Calculated properties

Crystal	Space group	Case	Method	Remark	Result
tetragonal GeLi2Se4Sr	I-42m	at 1.5 GPa	DFT-PBEsol	-	onset of strong absorption (10 per μm) 2.741 eV; reflectance at 589 nm 25.36 %; refractive index at 589 nm 3.029; extinction coefficient at 589 nm 0.027; refractive index at 193 nm 1.976; extinction coefficient at 193 nm 2.042
hexagonal magnesium gold phosphide (MgAuP)	P63/mmc	-	DFT-r2SCAN	-	formation energy -0.32 eV/atom
antifluorite magnesium methanide	-	-0.75% biaxial strain in the (001) plane	PBEsol+D3(BJ)	doubtful	electron effective mass 0.25 m_e
monoclinic silver dithionate	P21/m	-	SevenNet-0 (machine-learned potential)	doubtful: it relaxed to a cell whose proportions differ from the given one's by over 8%	bulk modulus 36 GPa
trigonal Ni-Cu-In compound Ni5Cu3In4	P3m1	-	DFT-PBEsol	-	density of states within about 0.4 eV of the Fermi level 0.557 states/eV per atom
Fe5CoNi	Cm	-	PET-OMat-S (machine-learned potential)	-	volume 11.6 Å³/atom
monoclinic C8H6O2	P21/c	-	rVV10	-	calculated smallest direct gap 2.678 eV
orthorhombic strontium vanadium nitride (Sr3VN3)	Cmcm	-	evGW0@r2SCAN	-	calculated band gap 1.51 eV
monoclinic cesium copper gold arsenide (Cs4CuAuAs2)	C2/m	-	PET-OMAD-S (machine-learned potential)	without LO-TO splitting	highest zone-center phonon 264 cm-1
tetragonal beryllium magnesium telluride (BeMg3Te4)	P-4m2	-	EV93	-	hole mass (harmonic mean over directions) 0.487 m_e
tetragonal Fe-Ni-Ga-Pb compound Fe4Ni2GaPb	P-4m2	-	MS-B86bl	-	magnetic moment 1.27 μB/atom
tetragonal CClN	I4mm	at 4.5 GPa	DFT-r2SCAN	-	hole mass (harmonic mean over directions) 1.152 m_e